| Compound | Symmetry | Method | Shortest interatomic distance involving Cu [Å] |
|---|---|---|---|
| copper thiochromite (CuCr$_2$S$_4$) | #10 | GGA-PBE | 2.408 |